Calculated properties

r2SCAN (on a learned potential's structures, which DFT didn't relax again where its forces were small, with any size correction from that potential's own relaxations) predicts that Cu2ZrGeS4 (space group Pm) (ion: Cu, by: vacancy, directions: 1) has an E$_{m}$(V_Cu) of 0.39 eV.